First-principles data

TiTaCo8Cu2 (R3m, #160)
functional: MACE-MPA-0 (machine-learned potential)
bulk modulus K: 208 GPa

rutile-type chromium dioxide, Sc_Cr, 1 in 8
functional: DFT-LDA
density of states N(E) averaged over approximately E_F ± 0.4 eV: 0.367 states/eV per atom
spin polarisation near the Fermi level: 98.54 %
total spin magnetic moment of the cell: 13 Bohr magnetons
largest local magnetic moment (spin contribution): 2.225 Bohr magnetons